## clean (0001) face of Al₂O₃ in the alpha phase, C atom (bonded to 2 H, O and C) of intact adsorbed EtOH, adsorbed at an areal density of 0.73/nm²
r²SCAN on r²SCAN+rVV10 geometries results
Bader charge of C (ground state): 0.39 e
Bader charge of C (with the core hole, counting its charge): -0.61 e
adsorbate's gain of Bader electrons with the core hole (which overstates the charge transfer): 0.11

## (101) surface of α-cristobalite SiO₂ with a single-silanol density of 4.9 nm⁻², C atom (in C9H24HfN3O3; bonded to 2 H, N and C; one of 2 alike) of the adsorbed product of the step O-Hf(NEtMe)3* + O3 → O-Hf(NEtMe)2(NMeCHMe-OOOH)* (earlier: Hf(NEtMe)4 binds at O-H and loses NEtMe as HNEtMe), adsorbed at an areal density of 0.61/nm²
r²SCAN on r²SCAN+rVV10 geometries results
remark: the product may have lower forms
Bader charge of C (ground state): 0.40 e
Bader charge of C (with the core hole, counting its charge): -0.73 e
adsorbate's gain of Bader electrons with the core hole (which overstates the charge transfer): 0.08
range of the initial-state C 1s shifts over the like atoms (highest less lowest): 0.14 eV

## Ru(0001) (clean surface), C atom (bonded to 2 H, C and S) of intact adsorbed HexSH, adsorbed at an areal density of 0.99/nm²
r²SCAN on r²SCAN+rVV10 geometries results
remark: at best metastable, as a reacted form is lower
Bader charge of C (ground state): -0.13 e
Bader charge of C (with the core hole, counting its charge): -1.07 e
adsorbate's gain of Bader electrons with the core hole (which overstates the charge transfer): 0.70

## Mo(110)-(2×1) with 0.5 ML of O in threefold hollow sites, C atom (in CH3AlCl; bonded to 3 H and Al) of reacted AlMe2Cl (split into CH3AlCl (on Mo and O) and CH3 (on Mo)), adsorbed at an areal density of 0.89/nm²
r²SCAN on r²SCAN+rVV10 geometries results
remark: other products may be lower; the hole is probably overscreened in this small cell
Bader charge of C (with the core hole, counting its charge): -1.36 e
adsorbate's gain of Bader electrons with the core hole (which overstates the charge transfer): 0.31

## gaseous N,N'-dimethyl-2,4-pentanediimine (enamine) (Hnacnac), C atom (bonded to 3 H and C; C-C 1.50 Å), isolated gas-phase molecule
r²SCAN on r²SCAN+rVV10 geometries results
Bader charge of C (ground state): -0.02 e
Bader charge of C (with the core hole, counting its charge): -1.15 e

## clean Si(100)-p(2×2) with buckled dimers, C atom (in C6H16NSi; bonded to 3 H and C; one of 4 alike) of reacted SiH3(NiPr2) (split into C6H16NSi (on Si) and H (on Si)), adsorbed at an areal density of 0.85/nm²
r²SCAN on r²SCAN+rVV10 geometries results
remark: other products may be lower
Bader charge of C (ground state): 0.07 e
Bader charge of C (with the core hole, counting its charge): -1.09 e
adsorbate's gain of Bader electrons with the core hole (which overstates the charge transfer): 0.29
range of the initial-state C 1s shifts over the like atoms (highest less lowest): 0.20 eV

## hydroxylated monoclinic HfO₂(1̄11) surface (2.3 terminal OH/nm², 2.3 bridging OH/nm²), C atom (bonded to H, 2 C and Ru, and to Hf of the surface) of intact adsorbed RuCp2, adsorbed at an areal density of 0.76/nm²
r²SCAN on r²SCAN+rVV10 geometries results
Bader charge of C (ground state): -0.28 e
Bader charge of C (with the core hole, counting its charge): -1.28 e
adsorbate's gain of Bader electrons with the core hole (which overstates the charge transfer): 0.09